Task: estimate the SCAN+rVV10 result for Ba1 Ca1 Sr4 [No. 123].
Answer: energy of formation 0.0 eV/atom

Experimentally, SiS2 (Ibam) has a density of 2020 kg/m³ (298 K).
Q: What does r²SCAN+D3(BJ) give for CdI2-type SiS2 [No. 164]?
A: The density is 2.828 g/cm³, the mean distance to the nearest neighbour is 2.299 Å, the lattice constant a is 3.272 Å, the lattice constant c is 5.839 Å and the shortest distance from Si to another atom is 2.299 Å.

Task: estimate the PET-OMat-S (machine-learned potential) result for Au1 Pd1 Rh1 Zr1 [No. 47].
Answer: energy of formation -0.7 eV/atom

Q: What does r2SCAN meta-GGA give for Cd2 N4 Si1 Sn1 [No. 82]?
A: The mean electron mass is 0.16 m_e.

Task: estimate the r²SCAN+SOC result for As8 Si5 Sn1 [No. 6].
Answer: energy of formation 0.1 eV/atom

Q: What does HSE06 hybrid DFT give for Cd1 Mg2 S4 Sn1 [No. 160]?
A: The computed band gap is 1.5 eV.

Task: estimate the MS-B86bl result for Ca2 La1 O6 Ru1 [No. 2] (remark: not the ground state).
Answer: net moment 0.3 μB/atom

Task: estimate the PBEsol+D3 result for As1 F3 [No. 33] (at 4.5 GPa).
Answer: volume 12 Å³/atom

Task: estimate the r²SCAN+SOC result for TiVGe [P4/nmm] (+2.4% shear strain between [001] and [110]).
Answer: density of states within about 0.2 eV of the Fermi level 0.530 states/eV per atom, energy relative to the unstrained cell 2.511 meV/atom and shear stress 2.242 GPa

Task: estimate the PET-OMat-S (machine-learned potential) result for TaNb2CN2 [Amm2].
Answer: bulk modulus 305 GPa

Q: What does PET-OMAD-S (machine-learned potential) give for Ga4AsP3 [P-43m]?
A: The mean lattice thermal conductivity at 300 K is 35.61 W/(m K) and the mean lattice thermal conductivity at 300 K with a single isotope of each element is 36.70 W/(m K).

Task: estimate the r²SCAN+D3(BJ) result for Sc3AsS2Se4 [Cm] (+1.5% uniaxial strain along [010]) (remark: without LO-TO splitting).
Answer: top optical phonon 325 cm-1

Task: estimate the HSEsol+SOC result for Ge2 Rh1 Zn3 Zr3 [No. 189].
Answer: density of states within about 0.2 eV of the Fermi level 0.221 states/eV per atom

Task: estimate the DFT-LDA result for LaPdSn [P-62m] (+1.5% uniaxial strain along [11-20]).
Answer: density of states within about 0.2 eV of the Fermi level 0.303 states/eV per atom

Task: estimate the DFT (PBEsol) result for Cd1 Mg1 O6 Sn2 [No. 6].
Answer: shear modulus (Hill average) 36.88 GPa, Young's modulus (Hill average) 99.35 GPa, highest zone-centre vibration of the computed cell 669.9 cm⁻¹, energy of mixing from CdSnO3 and MgSnO3 in the P21/m structure 13.46 meV/atom, Poisson's ratio (Hill average) 0.347 and longitudinal speed of sound in a polycrystal 5.333 km/s

Task: estimate the PBE0 result for Sr4ZnCdBi4 [Cm] (+2.4% biaxial strain in the (001) plane) (remark: doubtful).
Answer: computed band gap 0.8 eV